At the PBEsol level, CdZnTe2 in P3m1 (-1.5% uniaxial strain along [11-20]) shows a cell volume per atom of 30.6 A^3/atom.
According to r2SCAN, ordered Si₁.₅Ge₀.₅Pd in No. 22 has a cell volume per atom of 15.4 A^3/atom.